(101) BaZrN2 surface (P4/nmm, tetragonal), Ba termination above N, from the bulk band edges by r2SCAN meta-GGA -> electron affinity 1.2 eV
(001) barium azide surface (P2_1/m, monoclinic), N termination above N, N and Ba, from the bulk band edges by HSE06 hybrid DFT -> electron affinity 1.6 eV